{"formula": "α-quartz SiO2", "sg": "P3221", "case": "C on O's site next to interstitial F, charge +1, C1 symmetry, atom: the defect's F, with 1 C as neighbours", "xc": "DFT (r2SCAN)", "single-atom spring constant k_max along the stiffest direction with all other atoms clamped [eV/Å²]": 53.2, "on-site IFC (intermediate axis, other atoms fixed) [eV/Å²]": 5.90, "lowest eigenvalue of the single-atom Hessian (all other atoms frozen) [eV/Å²]": 2.37}